DFT results

1. adsorbate-free TiN(100) paired with non-crystalline SiO2 bearing 4.1 OH per square nanometre, initial uptake of (2,4-dimethylpentadienyl)(ethylcyclopentadienyl)ruthenium after the inhibitor acetylacetone (enol) (100 Pa; a full layer wherever it stays), precursor pressure at the surface 10 Pa: transition-state theory on rev-vdW-DF2//r2SCAN+rVV10 (no better than guessing on published processes) (remark: this method missed its lab check on sticking probabilities; first steps on ideal surfaces, not a film's selectivity; one patch of a glass that a learned potential made; the slab has a lower form; this approach missed its lab check on selectivity; uptake on SiO2 is rough; uptake on TiN(100) is rough) log10 of the uptake rate on TiN(100) over that on SiO2 (250 °C) -47.6, log10 of the uptake rate on TiN(100) over that on SiO2 (350 °C) -41.0